First-principles data

Task: estimate the DFT-HSE06 result for the Ca<sub>Al</sub>-Ca<sub>Al</sub> associate in wurtzite AlN (charge +1, spin 3/2, about C1 symmetry, nucleus: Al with 4 N at 1.86 to 1.89 Å, 1.86 Å from the atom with the most spin) (remark: the ground state is unsure).
Answer: ²⁷Al quadrupolar coupling constant 4.13 MHz, quadrupolar asymmetry parameter η<sub>Q</sub> 0.75, net unpaired spin inside the atomic Voronoi polyhedron -0.003 electrons, site-projected net spin of s character (PAW sphere) -0.003 electrons, p-orbital spin population in the atom's PAW sphere -0.007 electrons and d-projected spin magnetization within the atom's PAW sphere 0.004 electrons

Task: estimate the DD-PBE0 on HSE06 geometries result for the Mg<sub>Al</sub>-Mg<sub>Al</sub> associate in α-Al<sub>2</sub>O<sub>3</sub> (R-3c) (charge -1, spin 1/2, about C1 symmetry, nucleus: Al with 6 O at 1.83 to 1.95 Å, 1.95 Å from the atom with the most spin).
Answer: ²⁷Al quadrupolar coupling constant 2.47 MHz and net unpaired spin inside the atomic Voronoi polyhedron -0.006 electrons